crystal & theory & shortest O–Rh bond length between adsorbate and surface [Å] & shortest C–Rh bond length between adsorbate and surface [Å] & r_max(C–C), adsorbate-internal bonds [Å] & adsorbate C–O bond length [Å] \\
\hline
cyclo-C(CH₂CH₃)(O)CHCHCHCH adsorption structure on Rh(111) & rev-vdW-DF2 & 1.97 & 2.10 & 1.56 & 1.41 \\